Formula	Symmetry	Case	Theory	E_vac − E_VBM [eV]	experiment
In2 O5 V1	Cmcm, no. 63	(001) surface plane, 15.4 Å film	HSE06	6.82	-
Cl1 F2 Ge1 Rb1	P2₁/m, no. 11	(010) surface plane, 9.0 Å film	SG4	5.74	-
Ag2 Ra1 S4 Sn1	I222, no. 23	(010) surface plane, 10.8 Å film	HSE12s	6.21	-
Cu1 In1 S2	R3m, no. 160	(112̄0) surface plane, 9.7 Å film	r2SCAN+D4	4.71	Cu1 In1 S2 (I-42d): ionisation energy = 5.05 eV